Compound & Space group & System & Method & Result \\
\hline
As1 Bi1 Sb2 Sc4 & P2/m & -2.4% biaxial strain parallel to (001) & PET-OMAD-S (machine-learned potential) & mean atomic volume 23.2 Å3/atom \\
Cl4 Ga1 Hg1 & P$\bar{1}$ & - & PBEsol+D3(BJ) & calculated electronic band gap 2.79 eV \\